Task: estimate the vdW-DF2 result for Ag$_{4}$Au$_{4}$Sn (No. 44).
Answer: density of states N(E) averaged over approximately E$_{F}$ ± 0.4 eV 0.309 states/eV per atom and energy relative to the composition-weighted average of Au$_{8}$Sn and Ag$_{8}$Sn in their I4/mmm forms -44.31 meV/atom

Q: What does DFT-LDA give for Sc substituting for V in D022 VAl3 (I4/mmm) (1 in 9)?
A: The density of states N(E) averaged over approximately E$_{F}$ ± 0.4 eV is 0.321 states/eV per atom.

Q: What does TM give for neutral antisite scandium on the platinum sublattice (ScPt) (site 1 of 2) in MgScPt$_{4}$Si$_{2}$ (No. 38) (24-atom cell)?
A: The density of states N(E) averaged over approximately E$_{F}$ ± 0.4 eV is 0.390 states/eV per atom.

Task: estimate the r2SCAN meta-GGA result for A15 Mo$_{3}$Ir.
Answer: density of states N(E) averaged over approximately E$_{F}$ ± 0.4 eV 1.048 states/eV per atom

Q: What does r2SCAN meta-GGA give for yttrium substituting for palladium (YPd) in Pd$_{2}$In$_{3}$ (No. 164) (5.56% Y)?
A: The density of states N(E) averaged over approximately E$_{F}$ ± 0.4 eV is 0.311 states/eV per atom.

Q: What does r2SCAN meta-GGA give for Pd8AuSn6 (R-3)?
A: The density of states N(E) averaged over approximately E$_{F}$ ± 0.4 eV is 0.373 states/eV per atom.

Task: estimate the EV93 result for tungsten substituting for scandium (WSc) in Sc$_{2}$IrCu (No. 225) (1 in 16).
Answer: density of states N(E) averaged over approximately E$_{F}$ ± 0.4 eV 0.634 states/eV per atom

Task: estimate the AM05 result for Cd substituting for Cu (next to 6 Hf and 3 Zn) in HfCuZn (P31m) (1 in 9).
Answer: density of states N(E) averaged over approximately E$_{F}$ ± 0.4 eV 0.611 states/eV per atom

Q: What does r²SCAN+rVV10 give for Pt substituting for Ni in Ir2CoNi (I4/mmm) (1 in 8)?
A: The density of states N(E) averaged over approximately E$_{F}$ ± 0.4 eV is 0.995 states/eV per atom, the spin polarization ratio near the Fermi energy is 8.31 %, the net spin magnetisation per cell is 32.17 Bohr magnetons and the maximum atom-resolved spin moment is 2.191 Bohr magnetons.

Task: estimate the HSE06 hybrid DFT result for a neutral Ge vacancy (site 1 of 3) in Ge5Te6 (C2/m) (33-atom cell).
Answer: density of states N(E) averaged over approximately E$_{F}$ ± 0.4 eV 0.473 states/eV per atom

Q: What does DFT-LDA give for WTaMoRu5 (Cm)?
A: The density of states N(E) averaged over approximately E$_{F}$ ± 0.4 eV is 0.891 states/eV per atom.

Task: estimate the GAM result for neutral antisite yttrium on the cobalt sublattice (YCo) in Mg$_{3}$Y$_{2}$Co$_{2}$ (No. 65) (35-atom cell).
Answer: density of states N(E) averaged over approximately E$_{F}$ ± 0.4 eV 0.821 states/eV per atom, spin polarization ratio near the Fermi energy -19.73 %, net spin magnetisation per cell 6.523 Bohr magnetons and maximum atom-resolved spin moment 1.381 Bohr magnetons

Task: estimate the HISS result for a neutral Al-on-Ge antisite in Ni4AlGe (Pmc21) (24-atom cell).
Answer: density of states N(E) averaged over approximately E$_{F}$ ± 0.4 eV 0.299 states/eV per atom

Task: estimate the rev-vdW-DF2 result for neutral antisite silver on the silicon sublattice (AgSi) in SrAgSi (No. 194) (24-atom cell).
Answer: density of states N(E) averaged over approximately E$_{F}$ ± 0.4 eV 0.543 states/eV per atom

Q: What does BEEF-vdW give for sulfur substituting for oxygen (SO) in MgLa$_{2}$YO (No. 123) (1 in 6)?
A: The density of states N(E) averaged over approximately E$_{F}$ ± 0.4 eV is 0.949 states/eV per atom.

Q: What does HISS give for lithium substituting for titanium (LiTi) in Ti$_{3}$Ni$_{4}$ (No. 148) (1 in 12)?
A: The density of states N(E) averaged over approximately E$_{F}$ ± 0.4 eV is 0.492 states/eV per atom.

Task: estimate the r2SCAN meta-GGA result for La6SnO12 (R-3).
Answer: density of states N(E) averaged over approximately E$_{F}$ ± 0.4 eV 1.004 states/eV per atom

Task: estimate the OFR2 result for Ca$_{4}$La$_{2}$As$_{3}$O$_{2}$ (No. 139).
Answer: density of states N(E) averaged over approximately E$_{F}$ ± 0.4 eV 0.260 states/eV per atom

Q: What does r²SCAN+D3(BJ) give for Sr$_{4}$PdAu$_{3}$Zn$_{4}$ (No. 6)?
A: The density of states N(E) averaged over approximately E$_{F}$ ± 0.4 eV is 0.527 states/eV per atom and the energy relative to the composition-weighted average of SrPdZn and SrAuZn in their Pnma forms is 2.266 meV/atom.

Q: What does WC give for La$_{3}$Rh$_{2}$In$_{3}$ (No. 189)?
A: The density of states N(E) averaged over approximately E$_{F}$ ± 0.4 eV is 0.726 states/eV per atom.

Q: What does r2SCAN meta-GGA give for Sc$_{3}$RhCu$_{2}$Al$_{3}$ (No. 189)?
A: The density of states N(E) averaged over approximately E$_{F}$ ± 0.4 eV is 0.665 states/eV per atom.

Q: What does MS1 give for neutral antisite calcium on the lanthanum sublattice (CaLa) in CaLaPt$_{4}$ (No. 216) (24-atom cell)?
A: The density of states N(E) averaged over approximately E$_{F}$ ± 0.4 eV is 0.595 states/eV per atom.

Task: estimate the HSE12s result for Pt$_{2}$ZnAu (No. 15).
Answer: density of states N(E) averaged over approximately E$_{F}$ ± 0.4 eV 0.314 states/eV per atom, highest Γ-point phonon frequency of the simulation cell 177.2 cm^-1 and energy relative to the composition-weighted average of PtZn and PtAu in their Pmmn forms -29.46 meV/atom

Task: estimate the DFT-LDA result for GeBiGaTe$_{4}$ (No. 12).
Answer: density of states N(E) averaged over approximately E$_{F}$ ± 0.4 eV 0.355 states/eV per atom

Task: estimate the r2SCAN meta-GGA result for a neutral Ga vacancy in Ca2Pt2GaSn3 (Cm) (32-atom cell).
Answer: density of states N(E) averaged over approximately E$_{F}$ ± 0.4 eV 0.327 states/eV per atom

Task: estimate the HSE06 hybrid DFT result for B2 YAl (remark: doubtful).
Answer: density of states N(E) averaged over approximately E$_{F}$ ± 0.4 eV 0.293 states/eV per atom

Task: estimate the r2SCAN meta-GGA result for Y$_{8}$In$_{3}$GaO$_{2}$ (No. 6).
Answer: density of states N(E) averaged over approximately E$_{F}$ ± 0.4 eV 0.478 states/eV per atom and energy relative to the composition-weighted average of Y$_{4}$In$_{2}$O and Y$_{4}$Ga$_{2}$O in their P21/m forms -2.853 meV/atom

Task: estimate the r²SCAN+SOC result for neutral antisite tungsten on the titanium sublattice (WTi) (12-fold site) in Ti$_{4}$WIn$_{3}$ (No. 123) (32-atom cell).
Answer: density of states N(E) averaged over approximately E$_{F}$ ± 0.4 eV 0.715 states/eV per atom

Task: estimate the r2SCAN meta-GGA result for FeAl$_{3}$Si$_{2}$ (No. 108).
Answer: density of states N(E) averaged over approximately E$_{F}$ ± 0.4 eV 0.225 states/eV per atom

Task: estimate the DFT (PBEsol) result for neutral antisite silicon on the molybdenum sublattice (SiMo) (15-fold site) in Mo$_{9}$NiSi$_{6}$ (No. 5) (32-atom cell).
Answer: density of states N(E) averaged over approximately E$_{F}$ ± 0.4 eV 0.620 states/eV per atom

Q: What does r2SCAN meta-GGA give for MgHfZrIn (No. 47)?
A: The density of states N(E) averaged over approximately E$_{F}$ ± 0.4 eV is 0.759 states/eV per atom and the energy relative to the composition-weighted average of MgZr$_{2}$In and MgHf$_{2}$In in their P4/mmm forms is -2.980 meV/atom.

Task: estimate the r2SCAN meta-GGA result for HfZrTi$_{2}$Si$_{8}$ (No. 25).
Answer: density of states N(E) averaged over approximately E$_{F}$ ± 0.4 eV 0.255 states/eV per atom